DFT results

gas-phase dissociative ionization e⁻ + MgH(OiPr) → MgH + OiPr⁺ (rearranged) + 2 e⁻ | PBE0-D3(BJ)//ωB97X-D3(BJ) (remark: not checked against measurements) | thermodynamic threshold energy at 0 K: 9.58 eV
Re⁺ + S + 2e⁻ channel of gas-phase ReS electron ionization | B2GP-PLYP-D3(BJ)//ωB97X-D3(BJ) (remark: not checked against measurements; a ground state's spin is unsure) | thermodynamic threshold energy at 0 K: 11.61 eV
gas-phase electron–SCl₃ collision process yielding the SCl₂⁺ fragment ion, a neutral Cl atom and 2 free electrons | CCSD(T)//ωB97X-D3(BJ) (remark: not checked against measurements) | thermodynamic threshold energy at 0 K: 10.10 eV
ion-pair process e⁻ + W(C₆H₆)(CO)₂ → [W(C₆H₆)(CO)]⁻ + [CO]⁺ + e⁻ (gas phase) | PBE0-D3(BJ)//ωB97X-D3(BJ) (remark: not checked against measurements; a ground state's spin is unsure) | thermodynamic threshold energy at 0 K: 15.60 eV
gas-phase ion-pair formation e⁻ + Mg(allyl) → Mg⁺ + allyl⁻ + e⁻ | ωB97M-V//ωB97X-D3(BJ) (remark: not checked against measurements) | thermodynamic threshold energy at 0 K: 7.59 eV
electron-induced loss of a singly charged oxygen cation from gas-phase IrOF₂ leaving neutral IrF₂ and 2 free electrons | CCSD(T)//ωB97X-D3(BJ) (remark: not checked against measurements; a large triples correction; includes a large, rough spin-orbit shift) | thermodynamic threshold energy at 0 K: 17.73 eV
gas-phase ion-pair formation e⁻ + CuF(vtms) → Cu(vtms)⁺ (rearranged) + F⁻ + e⁻, vtms: vinyltrimethylsilane | ωB97M-V//ωB97X-D3(BJ) (remark: not checked against measurements) | thermodynamic threshold energy at 0 K: 7.73 eV
the gas-phase dissociative electron attachment e⁻ + FeF2 → FeF + F⁻ | CCSD(T)//ωB97X-D3(BJ) (remark: not checked against measurements; a ground state's spin is unsure) | thermodynamic threshold energy at 0 K: 2.44 eV